First-principles data

| formula | symmetry | system | method | theoretical bandgap [eV] | lab value |
|---|---|---|---|---|---|
| lisiguangite (BiPtCuS$_3$) | - | (001) facet, 6.2 Å film | HISS | 1.7 | - |
| monoclinic Zn$_4$CdTe$_5$ | Cm, monoclinic | (010) facet, 4.3 Å film | HSE | 3.1 | - |
| m-hafnia | - | (110) facet, 3.6 Å film | HSE | 5.5 | bulk HfO2 (monoclinic, P21/c): band gap 6.0 eV (approximate) |
| orthorhombic Ag$_2$CoNb$_4$ | Cmmm, orthorhombic | - | HSE | 0.0 | - |
| Rh$_5$Nb | - | thin film exposing the (100) face, about 8 Å thick, with Ta for the outermost Nb | HSE | 0.0 | - |
| SmOF | Pnma | - | r²SCAN | 0.6 | - |
| tetragonal Ga$_2$Ag$_2$Ca | P4/nmm, tetragonal | (100) facet, 4.3 Å film | r²SCAN | 0.0 | - |
| tetragonal CuAgScY | P4mm, tetragonal | (110) facet, 4.8 Å film | HSEsol | 0.0 | - |
| cubic AlCu$_2$Sc | Fm$\bar{3}$m, cubic | - | r²SCAN | 0.0 | - |
| orthorhombic MoV$_2$B$_4$ | Immm, orthorhombic | - | HSE12s | 0.0 | - |
| tetragonal Cd$_2$GeSe$_4$ | I$\bar{4}$2m, tetragonal | - | HISS | 2.7 | - |
| orthorhombic Au$_3$Pt | Pmmm, orthorhombic | (110) facet, 11.6 Å film | HSE | 0.0 | - |
| tetragonal NiRuCaSi$_2$ | I$\bar{4}$m2, tetragonal | (100) facet, 5.9 Å film | r²SCAN | 0.0 | - |
| cubic AlGdF$_6$ | Fm$\bar{3}$m, cubic | - | HISS | 10.5 | - |
| monoclinic cobalt phosphosulfide | P2$_1$/c, monoclinic | (100) facet, 10.7 Å film | HSE | 1.3 | bulk CoPS (pyrite-type derivative, tetragonal): band gap 0.4 eV (298 K) |
| tetragonal Ga$_2$CuPdCa | I$\bar{4}$m2, tetragonal | (100) facet, 8.5 Å film | HSE | 0.0 | - |
| CoMgIn3 | Pm-3m | - | GGA-PBEsol | 0.0 | - |
| tetragonal Ga$_4$PtIr$_3$ | P4/mmm, tetragonal | - | HISS | 0.0 | - |
| Ba2Se3 | P-1 | (010) surface, 9.8 Å film | TASK | 2.7 | - |
| CuGaGe | F-43m | (110) surface, 10.2 Å film | GGA-PBEsol | 0.0 | - |
| monoclinic As$_4$S$_3$Te$_3$ | Cm, monoclinic | nanosheet, 1 layer | r²SCAN+D3(BJ) | 1.1 | - |
| TaRhAl2 | P4/mmm | (110) surface, 12.4 Å film | HSEsol | 0.0 | - |
| HfPt8 | I4/mmm | (100) surface, 16.8 Å film | HSE | 0.0 | - |
| orthorhombic PdNiTi$_2$Hf$_2$ | Pmn2$_1$, orthorhombic | - | HSE | 0.0 | - |